At the DFT-r2SCAN level, Ag3Sn4 (C2/m) shows a unscreened plasma energy of free electrons of 6.47 eV, a least unscreened plasma energy over polarisations of 6.02 eV, a lowest plasmon of 12.07 eV, a plasmonic quality −ε1/ε2 at 633 nm of 1.2, a sunlight absorbed by an opaque piece of 21 % and a daylight through a 10 nm film of 20 %.